Simulation summary

We ran r2SCAN+rVV10 on a surface Al atom (bonded to 3 N; 2.0 Å below the adsorbate-free surface's top heavy atom) beside intact adsorbed HNMe2 on AlN(0001), with three F for every four top Al atoms (coverage 1.00 per nm²) (remark: the slab has an unscreened polarization field; a bond of the surface opens) and found that its bond length Al-N is 1.83 Å.

We ran HSE06 at r2SCAN's lattice on a pair made of Al at the Ga position and the Ga vacancy in wurtzite GaN (C1-symmetric defect with net charge -2) and found that its bond length Al-N (the shortest at the defect) is 1.799 Å.